r²SCAN gives NbV2Ga3 in Cmmm a Nb 4d electron count per atom (filled states) of 4.5, a centroid of the occupied Nb 4d PDOS (E_F = 0) of -2.74 eV, a V 3d electron count per atom (filled states) of 3.9, a centroid of the occupied V 3d PDOS (E_F = 0) of -2.00 eV, a Ga 4s electron count per atom (filled states) of 1.0 and a centroid of the occupied Ga 4s PDOS (E_F = 0) of -7.65 eV. r²SCAN gives La₅ScIn₆ in Immm a ΔE_f of -0.61 eV/atom. r2SCAN+rVV10 gives K₂Ce₂S₅ in Cmce a G-modulus of 22.6 GPa, a Young's modulus of 58.3 GPa, a Poisson's ratio ν of 0.29, a ρ of 3.83 g/cc, a hydrostatic bulk modulus of 45.5 GPa and an elastic anisotropy (universal index) of 1.2. r2SCAN+rVV10 predicts that Ba₂Ca₂BiSbS in I4mm has a C11 of 90.7 GPa, a C12 of 14.5 GPa, a C13 of 11.7 GPa, a C33 of 82.5 GPa, a C44 of 16.5 GPa and a C66 of 26.5 GPa. r2SCAN+rVV10 gives C₁₀H₁₀AuN₂O₂S₈ in P2₁/c a Re(ε) at 633 nm of 6.5 and an optical dielectric constant (imaginary part, 633 nm) of 3.7. r²SCAN gives hexagonal RbMgF3 in P63/mmc an electron eff. mass (ab plane) of 0.49 m_e and a conduction-band effective mass along c of 0.48 m_e. r2SCAN+rVV10 predicts that C₁₆H₁₂N₂O₈Zn in Fdd2 has a B/G of 3.18, a v_l of 4.31 km/s, a shear-wave speed c_s of 2.03 km/s, a mean sound velocity v_m of 2.29 km/s, a Debye characteristic temperature of 319 K and a glass limit of κ_lat of 1.0 W/mK. r²SCAN gives Sr2CuAu in P21/m an electronic DOS at the Fermi energy of 0.57 per eV per atom.